First-principles data

Formula; Case; Functional; Remark; Result
gaseous MoCl2(CO); name: carbonyldichloromolybdenum; B2GP-PLYP-D3(BJ)//ωB97X-D3(BJ); "not checked against measurements; a ground state's spin is unsure; spin-contaminated"; VEA 2.07 eV
H3O⁺-assisted cleavage of the Si–N bond of Si(NH2)3-NH2 (a Si3N4 model cluster) by H3PO4 in water; associative mechanism, 3 additional explicit waters, preformed etchant complex at 1 mol/L; LC-ωPBE-D3(BJ)/SMD//B3LYP-D4; "this method missed its lab check; in ωB97M-V/SMD it lies below a neighboring minimum, so is no barrier from that side"; relative Gibbs energy of TS4 (2 H transfers, 25 °C, separated reactants taken as zero) -157.4 kJ/mol
the gas-phase protolysis WH2Cp2 + N2H4 → WH2(NH2NH)Cp + CpH; -; ωB97X-D3(BJ); -; "W-N distance (new bond, first product) 1.94 Å; MBO of the newly formed W–N bond in product 1 1.45; Hirshfeld charge q(W) in the first product 0.23 e; d(H–C) of the new bond in the second product 1.11 Å; Mayer's bond order for the new hydrogen-carbon bond in the second-listed product 0.92"
sandwich of non-crystalline SiO2 between molybdenum (110) slabs enriched in oxygen by 1.8 atoms per nm²; mean line of the regular Mo atoms inside the electrode in a stack; LAK ΔSCF on r²SCAN geometries; "one small model of the interface; the stack has a lower, rebuilt form"; Mo 3d5/2 BE (vs. E_F, calibrated to one measured line) 228.12 eV